Computed values

When the V_Ru^{×} defect in La2Ru2GeSi [P4mm, tetragonal] (24-atom cell, from the pure elements) is calculated with PET-OMAD-S (machine-learned potential), the formation energy is 1.68 eV.
When the V_In^{×} defect (next to 9 Ag and 3 In) in Ag5In4 [P-1, triclinic] (36-atom cell, In-rich) is calculated with HSE (remark: doubtful: it includes the strain energy of another functional's geometry), the formation energy is 0.55 eV.
When the V_Ag^{×} defect (site 1 of 3) in Ag6Zn6Sn [C2/m, monoclinic] (26-atom cell, from the pure elements) is calculated with r²SCAN, the formation energy is 0.61 eV.
When the Fe_Co^{×} defect in LaFeCoB2 [I-4m2, tetragonal] (25-atom cell, from the pure elements) is calculated with mBEEF (remark: doubtful: it includes the strain energy of another functional's geometry), the formation energy is 0.71 eV.
When the V_Hf^{×} defect in Ba3YHf2O9 [P-3m1, trigonal] (30-atom cell, from the pure elements) is calculated with PET-OMAD-S (machine-learned potential), the formation energy is 18.07 eV.
We ran GGA-PBEsol on the Pd_Au^{×} defect (site 2 of 5) in VPd3Au12 [P4/mmm, tetragonal] (32-atom cell, from the pure elements) and found that its formation energy is -0.14 eV.
When a neutral Ge interstitial in SnGe11 [Pmm2] (24-atom cell, Ge-rich) is calculated with r2SCAN+rVV10 (remark: doubtful: it includes the strain energy of another functional's geometry), the formation energy is 3.81 eV.
We ran GGA-PBEsol on a neutral N interstitial in Ta2Nb4CN5 [P-6m2] (48-atom cell, from the pure elements) and found that its formation energy is 2.49 eV.
When the V_Rh^{×} defect in YRh2Zn3 [P6/mmm, hexagonal] (36-atom cell, from the pure elements) is calculated with r²SCAN, the formation energy is 1.53 eV.
We ran vdW-DF3-opt1 on a neutral W vacancy in WRu2Zn [Fm-3m] (32-atom cell, from the pure elements) (remark: doubtful: it includes the strain energy of another functional's geometry) and found that its formation energy is 3.67 eV.
When the V_Br^{×} defect in a sheet of LuH2Br (32-atom cell, from the pure elements) is calculated with HSE (remark: doubtful: it includes the strain energy of another functional's geometry), the formation energy is 3.64 eV.
We ran SevenNet-0+D3(BJ) (machine-learned potential) on the V_Se^{×} defect in Cd5Se4Te [I-4, tetragonal] (30-atom cell, from the pure elements) and found that its formation energy is 2.55 eV.